Simulation summary

1,2,4-triazole adsorbed on non-crystalline Si3N4 with 4.3 surface NH2 and 4.3 surface NH per square nanometer (surface cell area 1.16 nm², p = 10 Pa) was studied in transition-state theory on rev-vdW-DF2//r2SCAN+rVV10 (remark: not checked against measurements; one patch of a glass that a learned potential made; the slab has a lower form), where its lg θeq for molecular adsorption at 250 °C, with no reactions considered equals -3.9. Within transition-state theory on optB88-vdW//r2SCAN+rVV10, HfCl4 adsorbed on a full inhibitor layer of trimethoxy(propyl)silane (bound by Si(nPr)(OMe)3 + H* → SiC5H13O2* + CH4O; 2.3 per nm²) on hydroxylated m-ZrO2(-111) surface (4.5 bridging OH/nm²) (surface cell area 1.33 nm², p = 10 Pa) (remark: not checked against measurements; with estimated vibrations) is found to have a lg θeq for molecular adsorption at 250 °C, with no reactions considered of -9.1.